| formula | system | functional | remark | result |
|---|---|---|---|---|
| RhH(PF3)2(ads) → Rh(PF3)2(ads) + H(ads) on RhAl(110) with mixed Al/Rh termination | - | harmonic transition-state theory on optB88-vdW//rev-vdW-DF2 | the same calculation in rev-vdW-DF2 missed its lab check on barriers | 200 °C forward rate constant, log10(k/s⁻¹) 12.6; 300 °C forward rate constant, log10(k/s⁻¹) 12.7; 400 °C forward rate constant, log10(k/s⁻¹) 12.8; log10 of the reverse reaction rate per site in s⁻¹ at unit coverages and 300 °C 10.4 |
| CH3N* → CH3* + N* on Mo(110) | - | harmonic transition-state theory on r2SCAN+rVV10//rev-vdW-DF2 | the same calculation in rev-vdW-DF2 missed its lab check on barriers | 200 °C forward rate constant, log10(k/s⁻¹) -3.4; 300 °C forward rate constant, log10(k/s⁻¹) -0.5; 400 °C forward rate constant, log10(k/s⁻¹) 1.6; log10 of the reverse reaction rate per site in s⁻¹ at unit coverages and 300 °C -6.6 |
| CH2OH* → HCHO* + H* on Ni(111) | - | harmonic transition-state theory on RPBE//rev-vdW-DF2 | - | 200 °C forward rate constant, log10(k/s⁻¹) 7.3; 300 °C forward rate constant, log10(k/s⁻¹) 8.4; 400 °C forward rate constant, log10(k/s⁻¹) 9.1; log10 of the reverse reaction rate per site in s⁻¹ at unit coverages and 300 °C 5.0 |
| reaction Ru(C6H6)(chd)* → Ru(cyclo[CH2CHCHCHCHCH])(C6H6)* + H* on Ru(0001) precovered with 7.5 NH per nm² | 1.59 nm² cell, chd: 1,3-cyclohexadiene | harmonic transition-state theory on rev-vdW-DF2 | this method missed its lab check on clean surfaces' barriers; may be too fast, as any rise to the separated fragments isn't counted | 200 °C forward rate constant, log10(k/s⁻¹) 5.0; 300 °C forward rate constant, log10(k/s⁻¹) 6.3; 400 °C forward rate constant, log10(k/s⁻¹) 7.3 |
| reaction Rh(cod)(Cp)* → Rh(Cp)* + cod* on Rh(111) precovered with 5.7 NH per nm² | 1.57 nm² cell, cod: 1,5-cyclooctadiene | harmonic transition-state theory on optB88-vdW//rev-vdW-DF2 | the same calculation in rev-vdW-DF2 missed its lab check on clean surfaces' barriers; DFT didn't follow the whole path; may be too fast, as any rise to the separated fragments isn't counted | 200 °C forward rate constant, log10(k/s⁻¹) -9.9; 300 °C forward rate constant, log10(k/s⁻¹) -5.8; 400 °C forward rate constant, log10(k/s⁻¹) -2.9; log₁₀ of the reaction probability per gas-surface collision at 300 °C, without blocking by the layer -13.3 |
| bond cleavage in CHC(CH)CH* yielding CHCCH* and CH* on a hexagonal MoSi2(10-11) surface terminated by Si atoms | - | harmonic transition-state theory on RPBE//rev-vdW-DF2 | the surface itself rearranges | 200 °C forward rate constant, log10(k/s⁻¹) -0.4; 300 °C forward rate constant, log10(k/s⁻¹) 2.1; 400 °C forward rate constant, log10(k/s⁻¹) 3.8; log10 of the reverse reaction rate per site in s⁻¹ at unit coverages and 300 °C 0.1 |
| Ru(CO)2* ⟶ Ru(CO)* + CO* dissociation on the mixed Ru/Si-terminated (110) facet of RuSi (CsCl type) | - | harmonic transition-state theory on rev-vdW-DF2 | this method missed its lab check on barriers | 200 °C forward rate constant, log10(k/s⁻¹) 5.6; 300 °C forward rate constant, log10(k/s⁻¹) 6.9; 400 °C forward rate constant, log10(k/s⁻¹) 7.8; log10 of the reverse reaction rate per site in s⁻¹ at unit coverages and 300 °C 10.3 |
| Ir(211): cyclo[CCHCH(O)CHCH]* → cyclo[CCCH(O)CHCH]* + H* | - | harmonic transition-state theory on r2SCAN+rVV10//rev-vdW-DF2 | the same calculation in rev-vdW-DF2 missed its lab check on barriers | 200 °C forward rate constant, log10(k/s⁻¹) 8.4; 300 °C forward rate constant, log10(k/s⁻¹) 9.2; 400 °C forward rate constant, log10(k/s⁻¹) 9.9; log10 of the reverse reaction rate per site in s⁻¹ at unit coverages and 300 °C 3.8 |
| CH3C(CH2)NH2* → CH2C(CH2)NH2* + H* on the Si-terminated CoSi2(111) surface | - | harmonic transition-state theory on rev-vdW-DF2 | this method missed its lab check on barriers | 200 °C forward rate constant, log10(k/s⁻¹) 5.8; 300 °C forward rate constant, log10(k/s⁻¹) 7.0; 400 °C forward rate constant, log10(k/s⁻¹) 7.8; log10 of the reverse reaction rate per site in s⁻¹ at unit coverages and 300 °C 6.4; log10 of the reactive uptake coefficient per gas-surface collision at T = 300 °C -0.6 |
| elementary step SiHF* → SiH* + F* on the Si termination of C54-TiSi2(111) at 17.6 nm⁻² Si precoverage | 1.36 nm² cell | harmonic transition-state theory on optB88-vdW//rev-vdW-DF2 | the same calculation in rev-vdW-DF2 missed its lab check on clean surfaces' barriers; the surface itself rearranges; the layer rearranges into a lower form than its reference; the layer has a lower arrangement that the search missed; the search may have missed a lower arrangement of the layer | 200 °C forward rate constant, log10(k/s⁻¹) 1.7; 300 °C forward rate constant, log10(k/s⁻¹) 3.7; 400 °C forward rate constant, log10(k/s⁻¹) 5.0 |
| surface reaction pentane-2,4-dionate(a) → CH3C(O)CC(CH3)O(a) + H(a) over Al/Ni-terminated NiAl(110) | acac: acetylacetonate | harmonic transition-state theory on r2SCAN+rVV10//rev-vdW-DF2 | the same calculation in rev-vdW-DF2 missed its lab check on barriers | 200 °C forward rate constant, log10(k/s⁻¹) 7.8; 300 °C forward rate constant, log10(k/s⁻¹) 8.5; 400 °C forward rate constant, log10(k/s⁻¹) 9.1; log10 of the reverse reaction rate per site in s⁻¹ at unit coverages and 300 °C 6.7 |
| CH3NCH2(ads) → CH3NCH(ads) + H(ads) on CoSi(100) with mixed Co/Si termination | - | harmonic transition-state theory on rev-vdW-DF2 | this method missed its lab check on barriers | 200 °C forward rate constant, log10(k/s⁻¹) 8.3; 300 °C forward rate constant, log10(k/s⁻¹) 9.3; 400 °C forward rate constant, log10(k/s⁻¹) 10.0; log10 of the reverse reaction rate per site in s⁻¹ at unit coverages and 300 °C 10.4; log10 of the reactive uptake coefficient per gas-surface collision at T = 300 °C 0.0 |